Simulation summary

AgLi4 (space group No. 87), in the unit cell of Au4Ag by DFT-PBEsol -> DOS near EF (about ±0.2 eV) 0.397 states/eV per atom
CuBaSO (space group No. 47), +0.75% strain applied along the [001] axis by DFT-r2SCAN -> DOS near EF (about ±0.2 eV) 0.376 states/eV per atom, mean magnitude of the group velocity on the Fermi surface 4.585 10⁵ m/s
Pt5HfY4 (space group No. 123) by DFT-PBEsol -> DOS near EF (about ±0.2 eV) 0.643 states/eV per atom
AgCoLa2 (space group No. 11) by DFT-r2SCAN -> DOS near EF (about ±0.2 eV) 0.701 states/eV per atom
In2Au6Ag (space group No. 12) by DFT-PBEsol -> DOS near EF (about ±0.2 eV) 0.299 states/eV per atom
V8Ge (space group I4/mmm), on the lattice of Mn8Ge by DFT-HSE06 -> DOS near EF (about ±0.2 eV) 0.745 states/eV per atom
cubic NbBaO3 by DFT (LDA) -> DOS near EF (about ±0.2 eV) 0.234 states/eV per atom
Ir3Rh2 (space group I4/mmm) by DFT-r2SCAN -> DOS near EF (about ±0.2 eV) 1.039 states/eV per atom
SnInAg (space group No. 216) by DFT-HSE06 -> DOS near EF (about ±0.2 eV) 0.291 states/eV per atom, mean magnitude of the group velocity on the Fermi surface 10.33 10⁵ m/s
FeTi3 (space group No. 194) by DFT-HSE06 -> DOS near EF (about ±0.2 eV) 0.809 states/eV per atom
HfIrCu (space group Cmcm) by DFT-PBEsol -> DOS near EF (about ±0.2 eV) 0.574 states/eV per atom, Voigt–Reuss–Hill shear modulus 72.99 GPa, aggregate Young's modulus Y (VRH) 195.4 GPa, Voigt-Reuss-Hill Poisson ratio ν_VRH 0.338, aggregate compressional wave velocity VP 4.431 km/s, aggregate shear-wave velocity VS 2.191 km/s
InCuAg4 (space group No. 216) by DFT-r2SCAN -> DOS near EF (about ±0.2 eV) 0.321 states/eV per atom